- Co migration along the fcc Cu Σ11 (113)[1-10] symmetric tilt GB: PBEsol (remark: the same calculation in r2SCAN missed its lab check) segregation energy referenced to the solute's lowest-energy site in bulk Cu (negative values favor segregation) 0.02 eV